{"compound": "YSc2Si4", "space_group": "Immm, #71", "method": "r2SCAN", "elastic Debye temperature [K]": 535.3}
{"compound": "PdSi2", "space_group": "Pnnm, #58", "method": "PET-MAD-S 1.6 (machine-learned potential)", "elastic Debye temperature [K]": 387.8}
{"compound": "Ca2BiI", "space_group": "R-3m", "method": "PBEsol", "elastic Debye temperature [K]": 174.7}
{"compound": "Nb2VMo", "space_group": "P4/mmm, #123", "method": "PBEsol", "elastic Debye temperature [K]": 302.5}